DFT results

| Compound | Space group | System | Method | Remark | Energy of substitution [eV] |
|---|---|---|---|---|---|
| wolframite-type ScNbO4 | - | Ag substituting for Nb (AgNb), substitution level 1/4 | PBEsol | - | 11.8 |
| K2Pb2AsSb | P3m1 | Ge substituting for Sb, 1 in 4 | HSE06 | doubtful: it includes the strain energy of another functional's geometry | 1.3 |
| LaBiTe | Pnma | Sr substituting for La (SrLa), substitution level 1/8 | r²SCAN | - | 0.9 |
| Ti3Ni4Si4 | C2/m | Hf substituting for Ti (HfTi) (6-fold site), substitution level 1/9 | PBEsol | - | -0.4 |
| Cd2Zn2Se3Te | C2 | I substituting for Te, 1 in 4 | LDA | doubtful: it includes the strain energy of another functional's geometry | 0.5 |
| pyrite PtN2 | - | Zr substituting for Pt (ZrPt), substitution level 1/8 | SCAN | doubtful: it includes the strain energy of another functional's geometry | -2.0 |
| Ir2Ga9 | Pc | Zn substituting for Ga (ZnGa) (site 4 of 9), substitution level 1/36 | PBEsol | - | 0.2 |
| A15 Nb3Ir | - | Cd substituting for Nb (CdNb), substitution level 1/24 | PBEsol | doubtful | 1.4 |